Computed values

PET-MAD-S 1.6 (machine-learned potential) predicts that a neutral Ti-on-Mo antisite defect (next to 4 Mo and 4 Ti) in cubic TiNbMo2 [F-43m] (32-atom supercell, referenced to the pure elements) has a defect formation enthalpy ΔH_f of -0.04 eV.
r2SCAN meta-GGA predicts that tetragonal Zr2NbPd [P4/mmm] has an a-axis lattice constant of 3.368 Å, a unit-cell parameter c of 6.810 Å, a ρ of 8.205 g cm⁻³, an average nearest-neighbor distance ⟨d_NN⟩ of 2.926 Å and a smallest interatomic separation of 2.924 Å.
PET-OMat-S+D3(BJ) (machine-learned potential) predicts that Zn substituting for Hg in stannite Cu2HgGeTe4 [I-42m] (1 in 4) has a substitutional energy of -0.46 eV.
HSE06 hybrid DFT gives a substitutional Ni impurity at the In site (3-fold site) in rhombohedral In3Se4 [R-3m] (1/12 substitution) a maximum local spin moment of 1.498 Bohr magnetons.